Formula & Symmetry & System & Theory & Remark & Lowest optical phonon at the zone centre (negative if imaginary) [cm⁻¹] \\
\hline
CuAu-I ordered InGaAs2 & P-4m2 & - & DFT-PBE & - & 59.51 \\
corundum-type indium sulfide & - & (0001) plane strained biaxially by +2.4%, remaining dimensions unchanged & MACE-MPA-0 (machine-learned potential) & - & 52.15 \\
In4AsSb3 & Amm2 & on the lattice of Ga4AsSb3 & PET-OMAD-S (machine-learned potential) & - & -39.47 \\
indium fluoride & R-3c, No. 167 & under 10 GPa & AM05 & - & -31.26 \\
Li6O2ClBr & P4/mmm & +3.6% uniaxial strain along [001] & MACE-MPA-0 (machine-learned potential) & - & 99.72 \\
TiSnS3Se & P3m1 & - & PET-OMAD-S+D3(BJ) (machine-learned potential) & - & 43.49 \\
Ru2LaGe2 & I4/mmm, No. 139 & - & MACE-MPA-0 (machine-learned potential) & - & 71.22 \\
alpha-cristobalite silica & - & uniaxially strained by -1.5% along [001] & DFT-PBE & doubtful & 55.68 \\